Within r2SCAN+rVV10, TlHgBrF2 in P21/m is found to have a volume per atom of 21.6 Å3/atom.
LiTl2CuSe4 in I-4, No. 82 was studied in r2SCAN+rVV10, where its volume per atom equals 26.0 Å3/atom.
Within r2SCAN+rVV10, Ba2AuSb2 in C2/m, No. 12 is found to have an absorption cross section per unit volume of a small sphere in water from 400 to 700 nm of 14 μm²/μm³ and an absorption cross section per unit volume of a small sphere in water from 700 to 1350 nm of 2.9 μm²/μm³.
ZnGaAlTe4 in I-4, No. 82 was studied in r2SCAN+rVV10, where its shortest Al–Te distance equals 2.63 Å, its shortest Ga–Te distance equals 2.63 Å and its shortest Zn–Te distance equals 2.65 Å.
VMnFe6 in Pm-3, No. 200 was studied in r2SCAN, where its CIELAB lightness L* equals 80, its a* (CIELAB colour) equals 3, its CIE 1976 b* coordinate equals 1 and its CIELAB chroma equals 3.
KAg2NbSe4 in Ama2, No. 40 was studied in HSE06, where its calculated smallest direct gap equals 2.16 eV and its calculated Eg^SOC equals 2.13 eV.
Na3OsCl8 in C222, No. 21 was studied in HSE06, where its calculated smallest direct gap equals 0.74 eV.
Within r2SCAN+rVV10, BiAsTeSe2 in R3m is found to have a bulk modulus B of 35 GPa.
Within r2SCAN, Cs3PbHg2F9 in P-3m1, No. 164 is found to have a volume per atom of 20.3 Å3/atom.
Within r2SCAN, ZrRh5Zn2 in I4/mmm is found to have a Vzz(Zn) of -0.79 ×10²¹ V/m², a quadrupole asymmetry parameter for zinc of 0.00, a modulus of the zinc nuclear quadrupole coupling e²Qq/h of 2.33 MHz and a highest Zn NQR frequency of 0.699 MHz.
Ti2RhGa in Cmmm, No. 65 was studied in r2SCAN, where its Vzz(Ga) equals -7.05 ×10²¹ V/m², its quadrupole asymmetry parameter for gallium equals 0.79, its modulus of the gallium nuclear quadrupole coupling e²Qq/h equals 29.1 MHz and its highest Ga NQR frequency equals 16.0 MHz.
ReF6 in Pnma was studied in r2SCAN+rVV10, where its mean atomic spin moment of rhenium including its induced spin density equals 1 μB.